Crystal; Space group; Functional; Computed E_gap [eV]
ordered AlAs0.5P0.5; R3m; mBJ; 2.08